Computed values

WPt2Ge3 (Pmc21) by r2SCAN -> formation enthalpy -0.3 eV per atom
Cl₆CsMoTl₂ (No. 14) by r²SCAN+U+rVV10 -> energy above the convex hull 31 meV atom⁻¹, ρ_calc 4.62 g/cc, DFT+SOC formation energy -1.427 eV per atom
GePSe₂Y₄ (No. 10) by r2SCAN -> bulk modulus B_0 79 GPa
Co₂Ga₂La (No. 69) by r2SCAN -> Ga 4s electron count per atom (filled states) 1.2, occupied Ga 4s band centre relative to E_F -6.52 eV, Ga 4p electron count per atom (filled states) 2.3, occupied Ga 4p band centre relative to E_F -3.02 eV
Mg2Rh5GaP2 (P4/mbm) by r2SCAN -> Drude plasma energy ħΩ_p 3.86 eV, root-mean-square Fermi velocity 5.22 ×10⁵ m/s, product of electrical resistivity ρ and carrier mean free path λ 19.3 ×10⁻¹⁶ Ω m², lowest Drude plasma frequency 2.33 eV, highest plasma frequency ω_p in any direction 5.82 eV, product of bulk resistivity and mean free path (ρ_0λ) along the optimal axis 8.98 ×10⁻¹⁶ Ω m²
InMgSn₂ (No. 123) by r2SCAN -> DOS at E_F with SOC 0.40 per eV per atom
RhPd14Sn (Amm2) by r2SCAN -> J_s 0.23 T, degree of spin polarisation at the Fermi energy -54 %
Ag₃AlSe₃ (No. 14) by r²SCAN+rVV10 -> electron effective mass in a direction tilted 2 degrees from the c axis 0.26 m₀, electron effective mass at 2° from the normal to the bc plane 0.32 m₀, m_e* along b 0.33 m₀
AuPtScY (No. 99) by r2SCAN -> bulk modulus B_0 117 GPa
C₉H₁₃N₅O₆ (No. 2) by r²SCAN+rVV10 -> minimum H–O interatomic distance 0.98 angstrom, minimum H–N interatomic distance 1.02 angstrom, minimum C–H interatomic distance 1.08 angstrom, minimum O–N interatomic distance 1.23 angstrom, minimum C–O interatomic distance 1.24 angstrom, minimum C–N interatomic distance 1.30 angstrom
As₄H₁₀MgO₁₆ (No. 2) by r²SCAN+rVV10 -> electron effective mass along an axis tilted 26 degrees from [111] 0.48 m₀, electron effective mass along an axis tilted 23 degrees from [1−11] 0.52 m₀, electron effective mass along an axis tilted 11 degrees from [10−1] 0.54 m₀
Ba₂Cu₃LiO₆ (No. 69) by r2SCAN -> energy above the convex hull 0.0 meV atom⁻¹, atomisation energy per atom 4.56 eV per atom, ρ_calc 5.70 g/cc
FeMg₁₄Sb (No. 187) by r2SCAN -> Fe 3d projected DOS at the Fermi level (states/eV per Fe atom) 1.17, Sb 5s projected DOS at the Fermi level (states/eV per Sb atom) 0.016, Sb 5p projected DOS at the Fermi level (states/eV per Sb atom) 0.38
Al₉BaSr₄ (No. 166) by r2SCAN -> real part of the relative permittivity at 633 nm 1.5, ε″(633 nm) 20
NbSbZr (No. 62) by r2SCAN -> DOS at E_F with SOC 0.45 per eV per atom
Co₃MnY₂ (No. 194) by r2SCAN -> Y 4d projected DOS at the Fermi level (states/eV per Y atom) 0.47, Mn 3d projected DOS at the Fermi level (states/eV per Mn atom) 0.64, Co 3d projected DOS at the Fermi level (states/eV per Co atom) 0.68
B₂BaO₄ (No. 60) by r2SCAN -> K/G 2.16, P-wave velocity V_P 5.34 km/s, transverse acoustic velocity 2.85 km/s, average sound velocity 3.19 km/s, Debye temp. 393 K, κ_ph,min 1.1 W/(m·K)
Rh₃Sn₂Sr (No. 191) by r2SCAN -> interband part of Im ε(ω) at a photon energy of 0.5 eV 46, interband part of Im ε(ω) at a photon energy of 0.75 eV 18, interband part of Im ε(ω) at a photon energy of 1 eV 12, interband part of Im ε(ω) at a photon energy of 1.25 eV 25, interband part of Im ε(ω) at a photon energy of 1.5 eV 24, interband part of Im ε(ω) at a photon energy of 2 eV 13
SrBr₂·H₂O (No. 62) by r2SCAN -> stiffness matrix element C11 42.4 GPa, stiffness matrix element C12 20.5 GPa, stiffness matrix element C13 17.7 GPa, stiffness matrix element C22 52.9 GPa, stiffness matrix element C23 23.2 GPa, stiffness matrix element C33 46.1 GPa
Cs2RbTbCl6 (P21/c) by r²SCAN+rVV10 -> density-of-states mass of conduction electrons 3.1 m₀, effective density of states in the conduction band at room temperature 1.3e+20 cm⁻³, gap to the next-higher conduction band 0.00 eV, hole effective mass 18 m₀, m_dh* 15 m₀, VB effective density of states at room temperature 1.5e+21 cm⁻³
PdPt₂Sr₄ (No. 8) by r2SCAN -> DOS at E_F 0.37 per eV per atom
RbLiNp2Se4 (Cmcm) by r²SCAN+rVV10 -> average volume per atom 28 Å³ per atom
CaMgSe₄Sn₂ (No. 10) by r²SCAN+rVV10 -> formation enthalpy -1.1 eV per atom
RuIr4Ga5 (P4/mmm) by r2SCAN -> L* value 73, CIE 1976 a* coordinate 2, color parameter b* 2, chroma in the CIE L*a*b* colour space 3
KMnO₅Pa (No. 15) by r²SCAN+U -> Pa 5f electron count per atom (filled states) 1.5, occupied Pa 5f band center relative to the valence band maximum -2.92 eV, O 2p electron count per atom (filled states) 4.7, occupied O 2p band center relative to the valence band maximum -3.23 eV
Ba2MgCu3Sn4 (P-4m2) by r2SCAN -> DOS at E_F 0.43 per eV per atom
Ba₂Fe₂O₅ (No. 123) by r²SCAN+U -> stiffness matrix element C11 188 GPa, stiffness matrix element C12 145 GPa, stiffness matrix element C13 70.2 GPa, stiffness matrix element C33 197 GPa, stiffness matrix element C44 65.1 GPa, stiffness matrix element C66 112 GPa
Cl₆MgNaTl (No. 163) by r²SCAN+rVV10 shifted to the HSE06 gap -> refractive index perpendicular to the c axis at 589 nm 1.89, index of refraction for c-polarized light (589 nm) 1.84
MgTiIr2 (Fm-3m) by r2SCAN -> energy above the convex hull 0.0 meV atom⁻¹, atomisation energy per atom 6.02 eV per atom, ρ_calc 13.02 g/cc, DFT+SOC formation energy -0.844 eV per atom
C₁₄H₁₂ClNO₂S (No. 2) by r²SCAN+rVV10 -> C 2p electron count per atom (filled states) 2.7, occupied C 2p band center relative to the valence band maximum -5.16 eV, H 1s electron count per atom (filled states) 0.6, occupied H 1s band center relative to the valence band maximum -6.34 eV, O 2p electron count per atom (filled states) 4.7, occupied O 2p band center relative to the valence band maximum -4.61 eV
BiGe₅La₈ (No. 82) by r2SCAN -> stiffness matrix element C11 96.3 GPa, stiffness matrix element C12 27.6 GPa, stiffness matrix element C13 28.3 GPa, stiffness matrix element C33 103 GPa, stiffness matrix element C44 25.8 GPa, stiffness matrix element C66 24.0 GPa
Li3AgO3 (P42/mnm) by r2SCAN -> electron mass m* in the basal (ab) plane 1.1 m₀, electron effective mass m_e* along the c direction 4.7 m₀